| Formula | System | Theory | Remark | Result |
|---|---|---|---|---|
| first intermediate in HCl-induced Si–O bond rupture in water for a SiF3–OSi(OH)3 cluster representing SiO2 | 3 further explicit waters, etchant at 1 mol/L, its parts already together, associative path; at this point: adduct | ωB97M-V/SMD//B3LYP-D4 | - | Wiberg bond index of the Si–O bond to the leaving group 0.59; IAO partial charge of the central Si 1.87 e; IAO partial charge of the leaving oxygen atom -1.03 e; new-bond Si–Cl Wiberg index 0.53 |
| Mo(110) (clean surface) | O atom (in C5O5W; bonded to C, and to 2 Mo of the surface) of the adsorbed product of the step W(CO)6 → W(CO)5* + CO*, adsorbed at a surface density of 0.89 × 10¹⁴ per cm² | PBEsol ΔSCF on r2SCAN+rVV10 geometries | its lab check passed, but had no case like this; the product may have lower forms | O 1s binding energy (referenced to the Fermi level, calibrated to one measured line) 531.47 eV |